Simulation summary

crystal; symmetry; case; theory; result; lab value
As2S3; Pnma; on the lattice of Sb2S3; mTASK; calculated band gap 1.37 eV; unstrained As2S3 (amorphous): optical gap 2.34 eV (optical absorption)
AuCdI3; C2/m; -; optB86b-vdW; volume 34.8 Å³ per atom; -
SrCaAl2Si2O8F2; C2; -2.25% (010) biaxial strain, out-of-plane dimension fixed; r2SCAN; "mean distance to the nearest neighbour 1.759 Å; shortest distance from Sr to its first shell of neighbours 2.373 Å; longest distance from Sr to its first shell of neighbours 2.597 Å"; -
LuAlTa2O8; P2/m; in the ScAlTa2O8 lattice; LDA; calculated smallest direct gap 2.254 eV; -